a rhombohedral RbAgF₂(101̄0) slab (No. 166) (7.1 Å film) was studied in r²SCAN, where its electron affinity (EA) equals 2.90 eV. a monoclinic ordered Hg₀.₄Zn₀.₆Te(010) slab (No. 8) (6.6 Å film) was studied in GGA-PBEsol, where its electron affinity (EA) equals 3.81 eV. Within GGA-PBEsol, a (101) film of CdO (about 10 Å thick, with Zn for the outermost Cd) is found to have an electron affinity (EA) of 4.93 eV. A sheet of monoclinic MnNi₂S₆ (No. 12) (1 layer) was studied in r²SCAN+rVV10, where its electron affinity (EA) equals 5.53 eV. Within rev-vdW-DF2, a sheet of monoclinic WMo₂Se₄Te₂ (No. 8) (1 layer) (remark: doubtful) is found to have an electron affinity (EA) of 4.20 eV. The (100) surface of ScSeS (P21) (7.4 Å film) was studied in r²SCAN (remark: doubtful: the cells may differ in a second way, such as a distortion that only some of them made, so their differences needn't come from the stated change), where its electron affinity (EA) equals 3.67 eV. Within r²SCAN+rVV10, a sheet of orthorhombic ordered SnS₀.₅Se₀.₅ (No. 26) (2 layers) (remark: doubtful) is found to have an electron affinity (EA) of 3.49 eV. A (11-20) film of YTlGeBr₆ (about 14 Å thick (on the ordered crystal's own axes), with I for the outermost Br) was studied in HSE, where its electron affinity (EA) equals 2.97 eV.